With r2SCAN+U, we obtain for MoO3 (Pna21) a mass density of 4.20 g cm⁻³ and a formation energy ΔE_cp relative to the most competing phases of 11 meV atom⁻¹. In experiments on MoO3 (molybdite, Pnma), the density is 4.72 g/cm³.
Calculations on nickel digermanide (203) (P4/mbm) (no spin) with r2SCAN meta-GGA yield a work function φ of 4.63 eV.
With r2SCAN+rVV10, we obtain for CaSn₂As₂ (R3̄m) a shear modulus of 36 GPa and an elastic modulus (E) of 86 GPa.
With r2SCAN meta-GGA, we obtain for CaLa₄CeNb₆O₂₄ (P1̄) (element: O) a surface V_O formation energy of 4.23 eV.
Calculations on Ti2ZnN (Cmcm) with r2SCAN meta-GGA yield an average volume per atom of 12.6 Å3/atom.
With r2SCAN meta-GGA, we obtain for YAlAs₂ (P3m1) a compression modulus of 67 GPa.
With r2SCAN meta-GGA, we obtain for Nb₂MoCN₂ (001) (Pmm2) a surface energy σ of 2.55 J/m2.
Calculations on FeNi₅Ge₃ (P6₃/mcm) with r2SCAN meta-GGA yield a mass density of 8.92 g cm⁻³, a formation energy ΔE_cp relative to the most competing phases of 49 meV atom⁻¹, an atomization energy per atom of 4.59 eV atom⁻¹ and an electronic density of states at the Fermi level N(E_F) of 0.62 per eV per atom.